Calculations on Fe8Ti4GeSi3 (R-3m) with DFT-r2SCAN yield a shortest Ti–Fe bond length of 2.42 Å, a shortest Fe–Si bond length of 2.44 Å and a shortest Fe–Ge bond length of 2.47 Å.
Calculations on intermetallic Ti6WIn (R-3m) with DFT-r2SCAN yield a total magnetic moment per atom of 0.00 Bohr magnetons per atom.
Calculations on lithium lanthanum tungstate (LiLaW2O8) (P-1) with DFT-r2SCAN yield a me* (18° from a*) of 6.8 mₑ, an effective electron mass at 17° to the [011] direction of 7.4 mₑ and an effective electron mass at 10° to the [11−1] direction of 12 mₑ.
Calculations on the calcium lanthanum gold antimonide CaLaAu2Sb2 (P63/mmc) with r²SCAN+rVV10 yield a bare intraband plasma frequency ħω_p of 2.39 eV, a lowest principal unscreened plasma frequency of 2.13 eV, a lowest plasmon excitation energy of 12.57 eV, a solar absorptance αs (opaque) of 57 %, a daylight transmittance of a 10 nm film of 35 % and an energy width ΔE of the hyperbolic window of 0.00 eV.
With DFT-r2SCAN, we obtain for the calcium zinc germanide Ca3Zn2Ge3 (Cmcm) an average net Bader charge per Ca atom of 1.36 e, an average net Bader charge per Zn atom of -0.14 e and an average net Bader charge per Ge atom of -1.26 e.
With DFT-r2SCAN, we obtain for the rubidium thorium oxide Rb4ThO4 (C2/m) an E_above_hull of 15 meV atom⁻¹, an atomisation energy per atom of 4.42 eV per atom, a crystallographic density Dx of 5.12 g/cm3 and a formation energy with SOC of -2.170 eV per atom.
In experiments on GaSe (phase not stated), the band gap is 2.13 eV (0 K). Calculations on GaSe (C2/m) with DFT-HSE06 yield a calculated band gap of 1.47 eV.
Calculations on AlB2-type molybdenum diboride with DFT-r2SCAN yield a reflectivity for light of wavelength 450 nm of 69 %, a reflectivity for light of wavelength 550 nm of 77 %, a reflectivity for light of wavelength 633 nm of 77 % and a reflectivity for light of wavelength 650 nm of 77 %.
With DFT-r2SCAN, we obtain for intermetallic Sc2FeAl3 (R-3m) a ⟨ε2^inter⟩ (800–2500 nm) of 26.
Calculations on trirutile-type magnesium bismuthate with DFT-r2SCAN yield a conduction-band density-of-states effective mass of 0.18 mₑ, a Nc at 300 K of 1.9e+18 per cm³, a gap to the next-higher conduction band of 2.00 eV, an effective hole mass of 1.7 mₑ, a hole DOS effective mass of 1.6 mₑ and an effective density of states in the valence band at 300 K of 5.3e+19 per cm³.
Calculations on L11 silver antimony telluride with r²SCAN+rVV10 yield a real part of the dielectric constant at a wavelength of 633 nm of 17 and an Im(ε) at 633 nm of 76.
In the lab, Na5P3O10·6H2O (P-1) shows a refractive index of 1.449 (at 589 nm, least principal value). With r²SCAN+rVV10 shifted to the HSE06 gap, we obtain for Na5P3O10·6H2O (P-1) a refractive index n (λ → ∞) of 1.48, a high-frequency dielectric constant of 2.18, an index of refraction at 589 nm of 1.49, a long-wavelength birefringence of 0.014, a birefringence (λ = 589 nm) of 0.014 and an Abbe number of 82.
Calculations on CaLi2P2O7 (R32) with r²SCAN + SOC yield a r2SCAN band gap with spin-orbit coupling of 5.75 eV.
Calculations on PuClF (P-6m2) with DFT-r2SCAN yield a V/N of 19.1 A^3/atom.
Calculations on ZrCo6Ga6 (Immm) with DFT-r2SCAN yield a bulk modulus B0 of 152 GPa.
With DFT-r2SCAN, we obtain for MgZnGa (C2/m) a modulus of elasticity in shear of 22.1 GPa, an elastic modulus of 59.6 GPa, a Poisson's ratio of 0.35, a crystallographic density Dx of 5.05 g/cm3, a bulk modulus B of 63.9 GPa and a universal elastic anisotropy (AU) of 1.4.
Calculations on Cs2CeSc2Se6 (C2/m) with r²SCAN+rVV10 yield a shortest Sc–Se bond length of 2.73 Å, a shortest Ce–Se bond length of 2.84 Å and a shortest Cs–Se bond length of 3.54 Å.
Calculations on the cadmium hafnium chloride CdHfCl6 (P-31c) with r²SCAN+rVV10 yield a principal component of the electric field gradient at the chlorine site of -6.77 ×10²¹ V/m², an EFG asymmetry parameter η at the Cl site of 0.46, an absolute value of eQV_zz/h at the chlorine nucleus of 13.4 MHz and a highest nuclear quadrupole resonance frequency of chlorine of 6.92 MHz.
With DFT-r2SCAN, we obtain for intermetallic VCuZn2 (P4/mmm) an imaginary part of the interband dielectric function at 3 eV of 17 and an imaginary part of the interband dielectric function at 5 eV of 7.6.
With r²SCAN+rVV10, we obtain for Hg3SiSe2F6 (P-3m1) an average electron effective mass of 0.71 mₑ.
With DFT-r2SCAN, we obtain for intermetallic Mg8Ag (I4/mmm) a bare intraband plasma frequency ħω_p of 7.25 eV, a lowest principal unscreened plasma frequency of 6.95 eV, a lowest plasmon excitation energy of 10.45 eV, a plasmonic FOM (−Re ε/Im ε) at 633 nm of 2.8, a solar absorptance αs (opaque) of 12 % and a daylight transmittance of a 10 nm film of 23 %.
Calculations on the lanthanum nickel silicide LaNi4Si4 (I4/m) with DFT-r2SCAN yield a ⟨ε2^inter⟩ (800–2500 nm) of 20.
Calculations on Ho6FeSb2 (P-62m) with r²SCAN+rVV10 yield a Fe local moment (4f moments not included) of 2.57 μB.
With DFT-r2SCAN, we obtain for La5Ru (C2/m) a maximum ρλ over the transport axes of 44.9 ×10⁻¹⁶ Ω m².